Computed values

Calculations on HfTaW<sub>2</sub> (P3m1, No. 156) with r2SCAN yield a density of 16.44 g/cc, a cohesive energy of 7.64 eV per atom and a density of states at the Fermi level of 0.443 per eV per atom.
Calculations on CaNi<sub>3</sub>Se<sub>4</sub> (Pm-3n, No. 223) with r2SCAN yield a heat of formation of -0.62 eV per atom.
With r2SCAN+U, we obtain for Ni<sub>2</sub>Sc<sub>2</sub>O<sub>5</sub> (P-3, No. 147) a heat of formation of -2.67 eV per atom.
Calculations on Ni<sub>2</sub>Si<sub>3</sub>P (Pn-3m, No. 224) with r2SCAN yield a volume per atom of 13.2 A^3/atom.
Calculations on Hf<sub>3</sub>V<sub>2</sub>O<sub>8</sub> (P2/m, No. 10) with r2SCAN yield a heat of formation of -3.22 eV per atom.
Calculations on Sr<sub>2</sub>AlO<sub>3</sub> (Immm, No. 71) with r2SCAN yield a shear modulus G of 69 GPa and a Young modulus of 170 GPa.
With PBEsol, we obtain for the (001) facet of C38-type manganese aluminum germanide a workfunction of 4.61 eV.
Calculations on SnRu7O16 (Cmmm) with r2SCAN yield a density of 6.98 g/cc, a signed distance to the hull of all other phases (positive above) of 23 meV atom⁻¹, a cohesive energy of 5.12 eV per atom and a density of states at the Fermi level of 0.35 per eV per atom.